Calculated properties

At the SevenNet-0 (machine-learned potential) level, triclinic CuF8Na4Pd (P-1) (remark: doubtful: the cell and its end members may not have kept one structure) shows a formation energy referenced to the P21/c phases of Na2CuF4 and Na2PdF4 of 15.73 meV per atom.